Computed values

According to r2SCAN, Fe$_7$Ni$_5$ [P4/mmm] has a mass per unit volume of 8.37 g/cm^3, a signed distance to the hull of all other phases (positive above) of 25 meV/atom, an E$_{coh}$ of 4.73 eV per atom and a density of states at the Fermi energy of 0.70 per eV per atom.
According to r2SCAN+U+rVV10, CrVO4-type vanadium(III) phosphate [Cmcm] has a mass per unit volume of 3.81 g/cm^3 and a signed distance to the hull of all other phases (positive above) of -55 meV/atom.
According to r2SCAN, rock salt lutetium monotelluride [Fm-3m] has a mass per unit volume of 9.21 g/cm^3, an E$_{coh}$ of 4.53 eV per atom and a density of states at the Fermi energy of 0.54 per eV per atom.
According to r2SCAN+U+rVV10, TaO(PO4) [Pnma] (no spin) has a mass per unit volume of 4.77 g/cm^3.
At the r2SCAN level, BiTa2O6F [Imma] shows a mass per unit volume of 7.96 g/cm^3, a signed distance to the hull of all other phases (positive above) of 72 meV/atom and an E$_{coh}$ of 6.27 eV per atom.
According to r2SCAN, DyFeC$_2$ [Amm2] has a mass per unit volume of 8.16 g/cm^3, a signed distance to the hull of all other phases (positive above) of 20 meV/atom and a density of states at the Fermi energy of 0.15 per eV per atom.
According to r2SCAN, beta-NaFeO2-type lithium thioindate has a mass per unit volume of 3.37 g/cm^3, a signed distance to the hull of all other phases (positive above) of -63 meV/atom and an E$_{coh}$ of 3.61 eV per atom. In the lab, it shows a density of 3.54 g/cm³ (orthorhombic).
At the r2SCAN level, MgCd$_2$S$_3$ [Cmc2$_1$] shows a mass per unit volume of 3.91 g/cm^3, a signed distance to the hull of all other phases (positive above) of 8 meV/atom and an E$_{coh}$ of 3.21 eV per atom.
According to r2SCAN, Hf$_3$Ni$_4$As$_4$ [Pm] has a mass per unit volume of 10.23 g/cm^3, a signed distance to the hull of all other phases (positive above) of 6 meV/atom, an E$_{coh}$ of 5.26 eV per atom and a density of states at the Fermi energy of 0.14 per eV per atom.
According to r2SCAN+rVV10, Ga$_4$SnSb$_2$Te [I-4] has a mass per unit volume of 5.51 g/cm^3 and an E$_{coh}$ of 3.14 eV per atom.
According to r2SCAN+rVV10, Cs$_2$SiI$_6$ [Fm-3m] has a mass per unit volume of 4.78 g/cm^3, a signed distance to the hull of all other phases (positive above) of 55 meV/atom and an E$_{coh}$ of 2.64 eV per atom.
At the r2SCAN level, Hf$_3$CuSi$_3$ [C2/m] shows a mass per unit volume of 10.08 g/cm^3, a signed distance to the hull of all other phases (positive above) of 8 meV/atom, an E$_{coh}$ of 6.08 eV per atom and a density of states at the Fermi energy of 0.33 per eV per atom.